Simulation summary

Cs3ZnBr5 (I4/mcm)
functional: r2SCAN+rVV10
volume: 37.7 Å³/atom

Ag2BaS4Sn (P3_121)
functional: the study of doping limits (r2SCAN, against HSE06's band edges)
p-type doping limit above the valence-band top: -0.31 eV

Cu2HgSeSnTe3(0 0 1) slab (Cm)
functional: the study of adsorption in HSE06 (starting from r2SCAN+rVV10's structures)
remark: on one of two sides that nearly tie
adsorption energy of O by HSE06: 1.94 eV
adsorption energy of S by HSE06: 0.91 eV
adsorption energy of O less that of S by HSE06: 1.03 eV

BaCa18O27Sr8 (R-3m)
functional: DFT-r2SCAN
formation energy: -3.10 eV/atom

Bi3O18Si6Tl (P3)
functional: r2SCANh
formation energy: -2.36 eV/atom

NbSe2Cl2 (P-1), Y on Nb's site
functional: the study of a defect in HSE06 (on r2SCAN+rVV10's structures)
defect's acceptor level by HSE06, above the valence-band top: 1.03 eV
defect's deepest level by HSE06, from the nearer band edge: 0.85 eV

AgFe3Pt4 (P4/mmm)
functional: DFT-r2SCAN
bulk modulus: 199 GPa

CaSe2Sn (P4/mmm)
functional: r2SCAN+rVV10
shear modulus: 31 GPa
Young's modulus: 79 GPa

TeZr (P-6m2)
functional: DFT-PBEsol
density: 7.80 g/cm³
energy above competing phases: -49 meV/atom
states at Fermi level: 0.11 per eV per atom

MoW7 (P4/mmm)
functional: DFT-r2SCAN
bulk modulus: 314 GPa

AsLiO6W (Pna2_1)
functional: DFT-r2SCAN
net magnetic moment: 0.00 μB/atom

ZrCuSiAs-type AsLaOZn
functional: DFT-r2SCAN
volume: 19.0 Å³/atom